DFT results

With MS-B86bl, we obtain for Ir5MoSi4 (P4/mmm) a volume of 13.3 Å³/atom.